1. bilayer of α-In2Se3 (fourfold side down) on α-In2Se3 (fourfold side up) in AcBbA AbBcA stacking, biaxial strain ε = +1%, site order: bottom to top, uppercase = anion: HSE06-D3(BJ) on r²SCAN+rVV10 geometries (remark: not checked against measurements; a layer's own planes slip at some shifts, so it may keep its form only by symmetry; sensitive to the layer spacing, which this method didn't relax) energy relative to AcBbA BcCaB stacking 152.08 meV per unit cell
2. bilayer of α-In2Se3-type Ga2S3 (fourfold side down) on α-In2Se3-type Ga2S3 (fourfold side up) in AcBbA AbBcA stacking, registry given bottom first, anions in caps: r²SCAN+rVV10 (remark: not checked against measurements) energy relative to AcBbA BcCaB stacking 67.90 meV per unit cell, interlayer spacing between the facing atomic planes 3.845 Å